Task: estimate the r2SCAN+rVV10 on rev-vdW-DF2 geometries result for an ordered monolayer of the carboxylic acid C19H38O2 (R-COOH → RCOO* + H*, R = octadecyl, H* on a surface anion) on bare monoclinic HfO2(001) (3.79 molecules per nm², 1 per cell) (remark: not checked against measurements; includes a rearrangement of the surface).
Answer: reaction energy per molecule (from the uncoated surface and the gas, negative if favourable) -4.16 eV

Q: What does r2SCAN+rVV10 on rev-vdW-DF2 geometries give for an ordered monolayer of the carboxylic acid C13H10O2 (R-COOH → RCOO* + ½ H2, R = biphenyl-4-yl) on bare W(110) (4.04 molecules per nm², 2 per cell) (remark: not checked against measurements)?
A: The reaction energy per molecule (from the uncoated surface and the gas, negative if favourable) is -2.94 eV and the work function of the uncoated surface is 5.02 eV.

Q: What does r2SCAN+rVV10 on rev-vdW-DF2 geometries give for an ordered monolayer of the amine C6H7N (R-NH2 → RNH2*, R = phenyl) on bare Cu2O(111) (4.84 molecules per nm², 3 per cell) (remark: not checked against measurements; a non-stoichiometric surface may be more stable; not every molecule is bonded to the surface; includes a rearrangement of the surface)?
A: The reaction energy per molecule (from the uncoated surface and the gas, negative if favourable) is -1.45 eV.

Q: What does rev-vdW-DF2 give for an ordered monolayer of the thiol C10H5F17S (R-SH → RS* + ½ H2, R = 1H,1H,2H,2H-perfluorodecyl) on bare Cu(100) (3.16 molecules per nm², 1 per cell) (remark: not checked against measurements; without the metal adatoms that real thiolates bind)?
A: The reaction energy per molecule (from the uncoated surface and the gas, negative if favourable) is -2.07 eV and the reaction energy per area (from the uncoated surface and the gas, negative if favourable) is -6.5 eV/nm².

Q: What does r2SCAN+rVV10 on rev-vdW-DF2 geometries give for an ordered monolayer of the phosphonic acid C18H39O3P (R-PO(OH)2 → RPO3* + H2, R = octadecyl) on clean Mo(110) (4.77 molecules per square nanometre, with 1 in the computational cell) (remark: not checked against measurements)?
A: The reaction energy per molecule (from the uncoated surface and the gas, negative if favourable) is -4.84 eV and the work function of the uncoated surface is 4.76 eV.

Q: What does r2SCAN+rVV10 on rev-vdW-DF2 geometries give for an ordered monolayer of the thiol C12H26S (R-SH → RS* + H*, R = dodecyl, H* on a surface anion) on alpha-phase Al2O3 with a clean exposed (0001) plane (3.41 molecules per square nanometre, with 2 in the computational cell) (remark: not checked against measurements)?
A: The reaction energy per molecule (from the uncoated surface and the gas, negative if favourable) is -2.44 eV.

Task: estimate the optB88-vdW on rev-vdW-DF2 geometries result for an ordered monolayer of the amine C4H11N (R-NH2 → RNH2*, R = butyl) on pristine anatase TiO2(101) (5.17 molecules per square nanometre, with 2 in the computational cell) (remark: not checked against measurements).
Answer: reaction energy per molecule (from the uncoated surface and the gas, negative if favourable) -1.58 eV

Q: What does rev-vdW-DF2 give for an ordered monolayer of the amine C6H7N (R-NH2 → RNH2*, R = phenyl) on (001) face of bare monoclinic WO3 (3.69 molecules per square nanometre, with 2 in the computational cell) (remark: not checked against measurements)?
A: The reaction energy per molecule (from the uncoated surface and the gas, negative if favourable) is -1.50 eV and the reaction energy per area (from the uncoated surface and the gas, negative if favourable) is -5.5 eV/nm².